fluorinated (001)-oriented m-HfO2 slab with 7.6 bridge-bonded F atoms per nm², B atom (bonded to 4 H and B; 1.8 Å above the adsorbate-free surface's top heavy atom) of intact adsorbed B2H6, coverage 0.95 per nm² / r2SCAN on r2SCAN+rVV10 geometries (remark: one of several forms of this termination; the surface is metastable, as it has a lower form; at best metastable, as a reacted form is lower) / Bader charge of B (ground state): 1.83 e / Bader charge of B (with the core hole, counting its charge): -0.05 e / adsorbate's gain of Bader electrons with the core hole (which overstates the charge transfer): 0.14
otherwise H-covered Si(001)-2×1, with its top layer of Ge, reaction Ga(C2H5)2* → GaH(C2H5)* + C2H4(g) (β-hydride elimination; the group's β H atom goes to the Ga atom that bore the alkyl) at the two atoms of one dimer (Ge-Ga(C2H5)2 and Ge-H), 2.36 nm² cell / rev-vdW-DF2//r2SCAN+rVV10 (remark: not checked against measurements) / activation barrier: 1.27 eV / reverse barrier (from the adsorbed products): 0.44 eV / overall barrier (largest rise from any state to a later one, desorption included): 1.35 eV